crystal & symmetry & system & method & remark & germanium–oxygen distance for the 3 closest oxygen neighbors [Å] & stretching force constant between germanium and each of its 3 nearest oxygen atoms [eV/Å²] & distance between Ge and its 4th closest O neighbour [Å] & Ge–O stretching force constant for the 4th nearest O atom [eV/Å²] & distance between Ge and its 5th closest O neighbour [Å] & Ge–O stretching force constant for the 5th nearest O atom [eV/Å²] \\
\hline
ZnInGaO$_4$ (IGZO) & R3m & Ge atom occupying a Zn lattice site (Ge$_{\mathrm{Zn}}$), ordered model, charge +2 & HSE06 & its small supercell probably lowers the symmetry & 1.80 & 17.3 & 1.81 & 14.7 & 2.48 & -2.9 \\